BAl3P2Sb2 [Cm] was studied in r²SCAN, where its ⟨d_NN⟩ (B site, 4-fold coordination) equals 2.274 Å.
Within r²SCAN, In3BP3As [Cm] is found to have a ⟨d_NN⟩ (B site, 4-fold coordination) of 2.136 Å.